* Lu6In2S11O in P1: PBEsol ΔEf -1.7 eV/atom
* LaTlSSe in R3m, (11-20) face, 4.3 Å slab: PBEsol surface formation energy 0.5 J m⁻²
* ScTa5Nb3 in Imm2: LDA (remark: doubtful: it includes the strain energy of another functional's geometry) mixing energy relative to ScNb8 and ScTa8 in the I4/mmm structure -7.308 meV/atom
* AuInSn in Cm, zinc replacing indium (Zn_{In}) (site 2 of 4), site fraction 1/12: PET-OMAD-S (machine-learned potential) substitutional energy 0.2 eV
* La3PSe2 in Immm, (001) face, 12.8 Å slab: PET-OMat-S (machine-learned potential) surface formation energy 0.7 J m⁻²
* HfTaSe2Te2 in P-1, neutral tellurium vacancy (V_{Te}) (next to 1 Hf and 2 Ta), 24 atoms per supercell: r2SCAN+D3(BJ) average outward displacement of the defect's nearest neighbors 0.341 Å, largest displacement of a host atom 0.503 Å
* Cr7Se8 in C2/m, Br substituting for Se (site 1 of 3), 1 in 16: MS-PBEl (remark: doubtful: it includes the strain energy of another functional's geometry) substitutional energy 1.1 eV
* Nb2AuC in P63/mmc, N substituting for C, 1 in 8: r2SCAN N(E) within ~0.4 eV of EF 0.503 states/eV per atom
* Sn5Ge7 in Cm: PBEsol ΔEf 0.1 eV/atom
* Si11Ge in C2: PBEsol polycrystalline transverse sound velocity 4.496 km s⁻¹, Debye temperature from elastic wave velocities 562.4 K
* VMnFeCo in F-43m, (110) face, 4.0 Å slab: PBEsol (remark: doubtful) E_vac − EF 4.7 eV
* MgLaNi2P2 in P-3m1, (11-20) surface, 5.9 Å film: r2SCAN+rVV10 E_vac − EF 3.8 eV
* Pd3Se in Cmcm, (100) face, 3.8 Å slab: r2SCAN+SOC (remark: doubtful: it includes the strain energy of another functional's geometry) surface formation energy 1.4 J m⁻²
* Sn3SbBi3 in P-1, aluminum replacing tin (Al_{Sn}) (site 2 of 3), dopant: Al, 16.7%: vdW-DF-cx N(E) within ~0.4 eV of EF 0.541 states/eV per atom
* Li3Hg2In3Se6S2 in P1: SevenNet-0 (machine-learned potential) ΔEf -0.7 eV/atom
* Pb3HfZr2O9 in P3m1: HSE06 computed width of the largest electronic gap close to EF 4.199 eV, computed gap between the highest occupied and lowest unoccupied levels 4.199 eV
* Zr2CoNiSb2 in I-42d, (110) face, 8.5 Å slab: LDA N(E) within ~0.2 eV of EF 0.545 states/eV per atom
* NaLaOsH6 in F-43m, Mg substituting for Na, 1 in 8: r2SCAN+D3(BJ) computed width of the largest electronic gap close to EF 2.820 eV, computed gap between the highest occupied and lowest unoccupied levels 0.000 eV
* Cu3BiS4 in I-42m, neutral hydrogen at an interstitial site (H_{i}), 32-atom supercell, elemental reference states: HSE06 (remark: doubtful: it includes the strain energy of another functional's geometry) defect formation energy 0.0 eV
* CoPdGe2Si2 in R3m, (11-20) surface, 4.0 Å film: HSE06 N(E) within ~0.2 eV of EF 0.252 states/eV per atom
* TaWMoSe6 in Cm, neutral selenium vacancy (V_{Se}) (site 4 of 6), 27 atoms per supercell: HSE06 N(E) within ~0.4 eV of EF 0.256 states/eV per atom
* Nb4Cr4CN3 in Amm2, neutral oxygen at an interstitial site (O_{i}), 24 atoms per supercell: PBEsol N(E) within ~0.4 eV of EF 0.390 states/eV per atom
* In4NP2As in Pmm2, antimony replacing nitrogen (Sb_{N}), site fraction 1/4: r2SCAN+D3(BJ) N(E) within ~0.4 eV of EF 0.069 states/eV per atom
* Rh2ZnGe in P4/mmm: r2SCAN+D3(BJ)-ATM N(E) within ~0.2 eV of EF 0.363 states/eV per atom, mean Fermi velocity ⟨vF⟩ 4.777 10⁵ m/s
* BeCdSe2 in I-42d, neutral cadmium vacancy (V_{Cd}), 32 atoms per supercell: PBEsol (remark: doubtful: the moment doesn't fit the electron count, so bands are partly filled on this k-mesh) total magnetic moment per cell 1.185 μ_B, largest atomic spin magnetic moment 0.122 μ_B
* AuAl in P6_3/mcm, (0001) face, 4.8 Å slab: optB88-vdW (remark: doubtful: it includes the strain energy of another functional's geometry) surface formation energy 0.9 J m⁻²
* BaRhPd2Ga4 in R-3m, (11-20) face, 8.5 Å slab: vdW-DF-cx N(E) within ~0.2 eV of EF 0.447 states/eV per atom
* TaCoNi2, (100)-oriented film, thickness of about 7 Å, with substitution of the outermost Co by Fe: PBEsol mean nearest-neighbour distance 2.482 Å, separation of the outermost nuclei along the surface normal 5.378 Å, nearest-neighbor distance between a substituted site and the rest of the film 2.489 Å
* W2Si in Fddd: HSE06 computed band gap 0.0 eV
* Sc6PtSeS in P-6: PBEsol speed of sound (longitudinal, polycrystalline) 5.039 km s⁻¹, polycrystalline transverse sound velocity 2.658 km s⁻¹, Debye temperature from elastic wave velocities 331.9 K
* KAt in Fm-3m, (110) surface, 12.7 Å film: TM electron affinity (EA) 2.1 eV
* HfMoGe in Pnma, (001) face, 4.1 Å slab: r2SCAN N(E) within ~0.2 eV of EF 0.869 states/eV per atom